K2CdCl2Br2 (space group I4/mmm) (on the lattice of Rb2CdCl2Br2) was studied in HSE06, where its lowest optical-branch frequency at the BZ center (negative for an imaginary mode) equals 24.36 1/cm.

Within MACE-MPA-0+D3(BJ) (machine-learned potential), In1 Sb1 Se1 Te2 (space group C2/m) (+3% uniaxial strain along [010]) is found to have a lowest optical-branch frequency at the BZ center (negative for an imaginary mode) of 35.65 1/cm.

ZnZr3 (space group P-6m2) was studied in HSE06, where its density of states within about 0.2 eV of the Fermi energy equals 0.747 states/eV per atom, its average electron speed at the Fermi level equals 3.544 10⁵ m/s, its elastic stiffness coefficient c11 equals 110.3 GPa, its elastic stiffness coefficient c12 equals 68.00 GPa, its elastic stiffness coefficient c13 equals 64.29 GPa and its elastic stiffness coefficient c33 equals 149.1 GPa.

Within HSEsol+SOC, Ga2 N1 Sb1 (space group Pmc21) (at 4 GPa) is found to have a calculated VBM–CBM gap of 0.00 eV.

InSb3Se2Te4 (space group R3m) was studied in rVV10, where its V/N equals 31.7 Å^3/atom.

Within PET-OMat-S (machine-learned potential), the Al-Zr-Ti compound AlZr3Ti2 (space group P4/mmm) is found to have a V/N of 20.1 Å^3/atom.

Within r2SCAN, Al3 As5 In3 Sb1 (space group Cm) is found to have a calculated VBM–CBM gap of 0.37 eV.

Within MACE-MPA-0+D3(BJ) (machine-learned potential), Al2PSb (space group R3m) (on the lattice of Ga2PSb) (remark: without LO-TO splitting) is found to have a highest-frequency Γ mode without LO–TO splitting of 430 1/cm.

Ti6O (space group P-31m) (+2% uniaxial strain along [11-20]) was studied in GFN1-xTB (tight binding) (remark: without LO-TO splitting), where its highest-frequency Γ mode without LO–TO splitting equals 315 1/cm.

Hf2Zn3Ga (space group Pmm2) was studied in PBEsol, where its longitudinal sound velocity vl (polycrystalline) equals 4.755 km s⁻¹, its speed of sound (shear waves, polycrystal) equals 2.826 km s⁻¹ and its Debye temperature ΘD from the average sound velocity equals 367.8 K.

Within r2SCAN, K2CdGeS4 (space group C2) is found to have an average electron effective mass of 0.37 m_0.

Within PBEsol, CsCl-type RhIn (space group Pm-3m) (remark: doubtful: the average over energy may be far from the value at the Fermi level itself, and can even change the other way) is found to have a density of states within about 0.2 eV of the Fermi energy of 0.611 states/eV per atom.